Crystal & Case & Functional & Remark & Adsorption energy (negative if bound) [eV] \\
\hline
SiMe3(OH) adsorbed on α-cristobalite SiO2(101) with 4.9 single silanols per nm² & coverage 0.61 per nm², intact & r2SCAN+rVV10 & this method missed its lab check & -0.93 \\